{"compound": "α-cristobalite SiO2(101) with 4.9 F atoms per nm²", "system": "ligand transfer F* + BCl3 → Cl* + BFCl2, which hands Cl to a top Si atom (originally bonded to 3 O and 1 F), 1.63 nm² slab cell", "method": "r²SCAN+rVV10", "Cl-Si separation at the saddle point (bond formed in the reaction) [Å]": 2.30, "B-F separation at the saddle point (bond formed in the reaction) [Å]": 1.51, "B-Cl separation at the saddle point (bond broken in the reaction) [Å]": 1.98, "F-Si separation at the saddle point (bond broken in the reaction) [Å]": 1.89, "lower bound on the barrier's imaginary frequency along the reaction coordinate at the transition state [cm⁻¹]": 99}